Simulation summary

N dangling bond (backed by three Ga) with S in place of the N near the interface of SiO2 on the polar faces of GaN, SiO2/GaN interface 2, nitrogen-polar (000-1) orientation of the GaN, 1.0 Å into the GaN; HISS (remark: one site in one model; shallow levels aren't counted; the defect moves or rebonds away from this site); thermodynamically stable charge state for EF at the GaN valence band maximum 2 e; charge state with the lowest formation energy for EF at the CBM of GaN 0.00 e
Si, N_Si–Au_Si complex, charge 0, spin 1, about C3v symmetry, nucleus: Si with 4 Si at 2.35 to 2.36 Å, 7.7 Å from the atom with the most spin, mean of 6 alike; r²SCAN on HSE06 geometries (remark: the ground state is unsure; the isotropic part lacks core polarization); ²⁹Si isotropic hyperfine coupling constant -4.86 MHz; anisotropic HF interaction constant b for ²⁹Si (defined by A∥ = a + 2b) -1.14 MHz
hydroxylated monoclinic ZrO2(-111) facet bearing 4.5 bridging OH groups per square nanometer, reaction O-H* + Hf(OtBu)4 → O-Hf(OtBu)3* + tBuOH (Hf(OtBu)4 = tetrakis(tert-butoxo)hafnium), 1.33 nm² surface unit cell, gas-phase pressure of 10 Pa; transition-state theory on r²SCAN+rVV10 (remark: this method missed its lab check on sticking probabilities; includes a rearrangement of the surface); Arrhenius parameter Ea for the rate constant from the adsorbed state at 250 °C 0.42 eV; lg(A/s⁻¹) for the forward reaction of the adsorbed reactant, T = 250 °C 13.5; log10 of the first-order rate constant for reaction of the adsorbed species, in s⁻¹, at 250 °C 9.5
gas-phase DI process e⁻ + Mo(O2CH) → Mo + O2CH⁺ + 2e⁻ accompanied by isomerization of the fragment ion; ωB97M-V//ωB97X-D3(BJ) (remark: not checked against measurements); thermodynamic energy threshold E_thr at 0 K 11.24 eV
amorphous In-Zn oxide (In:Zn = 5:1), In atom (neighbours O at 2.14, 2.17, 2.30 and 2.33 Å; nearest metal Zn at 2.86 Å; 2.98 Å from the defect) with the most spin in its sphere at an O vacancy (charge +1; the missing O was bonded to 3 In; nearest metals In at 2.3 Å, In at 2.4 Å, In at 2.8 Å, In at 3.0 Å and In at 3.2 Å); DFT-r2SCAN (remark: a learned potential made the glass; it may ionize in a larger cell; this form is never the stable one in HSE06); s-channel spin population in the atom's projector augmented-wave sphere 0.128 electrons; on-site p spin magnetisation within the PAW radius 0.056 electrons; d-orbital spin population in the atom's PAW sphere 0.003 electrons
indium zinc oxide (amorphous, 1 In per 1 Zn), In atom (bonded to 5 O; to 6 O without the defect; 2.52 Å from the defect) at an O vacancy (charge +2; the missing O was bonded to 2 In and 2 Zn; nearest metals Zn at 2.1 Å, In at 2.3 Å, In at 2.5 Å, Zn at 3.0 Å and Zn at 3.1 Å); DFT-r2SCAN (remark: such values missed their lab check, which had only other elements; a learned potential made the glass); ¹¹⁵In quadrupole coupling C_Q (eQV_zz/h) 250 MHz; quadrupolar asymmetry 0.39
beta-Si3N4, O_i–C_N complex, charge 0, spin 1/2, on the N site with 3 Si at a mean 1.74 Å, about Cs symmetry, nucleus: Si with 3 N at 1.72 to 1.73 Å and 1 C at 1.89 Å, 2.54 Å from the atom with the most spin, mean of 2 alike; PBEsol on HSE06 geometries (remark: the isotropic part lacks core polarization); ²⁹Si isotropic hyperfine coupling constant -105 MHz; anisotropic HF interaction constant b for ²⁹Si (defined by A∥ = a + 2b) -9.60 MHz
loss of one H atom from adsorbed AlH2Cl to the Al/Rh-terminated RhAl(110) surface, leaving AlHCl* and H*; harmonic transition-state theory on optB88-vdW//rev-vdW-DF2 (remark: the same calculation in rev-vdW-DF2 missed its lab check on barriers; an earlier saddle may be higher); log10 of the forward rate constant in s⁻¹ at 200 °C 12.9; log10 of the forward rate constant in s⁻¹ at 300 °C 12.9; log10 of the forward rate constant in s⁻¹ at 400 °C 12.9; log10 of the reaction probability per gas-surface collision at 300 °C 0.0
single C-for-Si substitution 0.5 Å deep in the Si/Ti-terminated C54-TiSi2(131) slab, shortest axis a, longest axis c; BEEF-vdW on rescaled rev-vdW-DF2 geometries (remark: the same calculation in rev-vdW-DF2 missed its lab check on pure metals; a host atom moved far off its site); C-on-Si formation energy E_form (chemical potentials: gas-phase CH4 − 2 H2 for C, elemental solid for Si) 2.81 eV; solute segregation energy (zero at the corresponding site 4.6 Å deep, negative where this site is more stable) -1.41 eV
diffusion of the interstitial Cu along the Σ3 (112)[1-10] symmetric tilt grain boundary in rock-salt TiN; DFT-r2SCAN (remark: not checked against measurements; a path might leave an antisite behind); migration barrier along [11-1] 5.43 eV; lowest-direction migration energy relative to bulk 0.68 eV; migration barrier in the easiest direction minus the bulk's, plus the segregation energy -5.33 eV
NbAs (space group I41md, No. 109), substrate-free layer, 0.52 nm thick, parallel to the (100) plane, 3 ML, T = 300 K, I ∥ [010], atomic-sphere projection; DFT-r2SCAN (remark: magnetic here, unlike the bulk, perhaps spuriously); proportion of the total ballistic conductance G_bal on the Nb and As atoms of plane 1 from the top 35.4 %; proportion of the total ballistic conductance G_bal on the Nb and As atoms of plane 2 from the top 29.3 %
Rh self-diffusion along the Σ7 (321)[-111] symmetric tilt grain boundary in fcc Rh; RPBE (remark: the same calculation in r2SCAN missed its lab check); activation energy for diffusion along [-111] (including any defect formation energy) 1.45 eV; activation energy for diffusion along [1-45] (including any defect formation energy) 1.73 eV; change in diffusion activation energy from bulk to boundary (direction of lowest activation energy) -1.99 eV